Calculated properties

At the GGA-PBEsol level, MAX-phase V2GaN (-2% uniaxial deformation along [0001]) shows a N(E) within ~0.2 eV of E_F of 0.741 states/eV per atom, an E(ε) − E(0) of 2.884 meV atom⁻¹ and an axial stress under uniaxial loading (tensile positive) of -4.242 GPa.

At the PET-OMat-S (machine-learned potential) level, Cd1 Pb1 S1 Se1 (P4/mmm) shows a shear modulus (VRH average) of 27.30 GPa, a Young's modulus (Voigt–Reuss–Hill average) of 70.07 GPa, a C11 of 94.16 GPa, a C12 of 52.32 GPa, a C13 of 21.65 GPa and a C33 of 107.0 GPa.

According to GGA-PBE, Co3 Pt1 Si8 (Cmmm) (at a pressure of 4 GPa) has a computed band gap of 0.00 eV.

At the rev-vdW-DF2 level, Ge2 Sc2 Te5 (P-3m1) (under biaxial strain of +2.4% in the (0001) plane) shows an E(ε) − E(0) of 7.923 meV atom⁻¹ and a mean in-plane stress (negative in compression) of 1.832 GPa.

At the SevenNet-0 (machine-learned potential) level, Pb3S2Se (P-3m1) shows a shear modulus (VRH average) of 21.62 GPa, a Young's modulus (Voigt–Reuss–Hill average) of 56.21 GPa, a C11 of 74.57 GPa, a C12 of 28.07 GPa, a C13 of 38.19 GPa and a C33 of 63.39 GPa.

At the optB88-vdW level, C1 N1 Nb1 Zr1 (P4/mmm) (33% unlike-species pairs, P4/mmm ordering) shows a computed band gap of 0.00 eV.

According to CHGNet 0.3.0 (machine-learned potential), Hf3SnO8 (Cmmm) has an average volume per atom of 11.0 Å³/atom.

At the r²SCAN level, Hf2 Mo1 Si4 Ti1 (Pm) (under biaxial strain of +1% in the (001) plane) shows a N(E) within ~0.2 eV of E_F of 0.483 states/eV per atom, an E(ε) − E(0) of 2.685 meV atom⁻¹ and a mean in-plane stress (negative in compression) of 2.827 GPa.

According to GGA-PBE, a sheet of PtTe2 has a CBM depth below vacuum of 4.05 eV.

According to SevenNet-0 (machine-learned potential), GaBSb2 (R3m) has a lowest zone-centre optic mode frequency (negative when imaginary) of 61.95 cm^-1.

According to PET-OMAD-S (machine-learned potential), Ga1 N4 Sb3 (P-43m) has a formation enthalpy of 0.64 eV per atom.

At the GGA-PBE level, PbHfO2S (P4/mmm) (at 15 GPa) shows a cell length a of 4.031 angstrom, a unit cell dimension c of 4.931 angstrom, a theoretical density of 9.322 g cm⁻³, an average distance from each atom to its closest neighbor of 2.272 angstrom, a d_min(S–first shell) of 2.465 angstrom and a longest S–X distance (X = first-shell neighbor) of 2.850 angstrom.